DFT results

Calculations on the etch step (*O)SiF3 + HF(g) + H2O(g) → *OH + H2O(g) + SiF4(g) (HF breaking the last Si-O back bond, with H2O as the proton's relay; once the site has reacted with 2 HF) on silanol-terminated alpha-cristobalite SiO2 (101) surface, 4.9 OH nm⁻², all single silanols (1.63 nm² cell) with transition-state theory on HSE06-D3(BJ)//r2SCAN+rVV10 (remark: r2SCAN+rVV10 missed its lab check on barriers; the products lie above the transition state; this method's largest rise lies between other states) yield a log10 of the unimolecular rate constant in s⁻¹ at 25 °C, intermediate to transition state of -2.5, a log10 of the unimolecular rate constant in s⁻¹ at 250 °C, intermediate to transition state of 4.0 and a log10 of the unimolecular rate constant in s⁻¹ at 600 °C, intermediate to transition state of 7.5.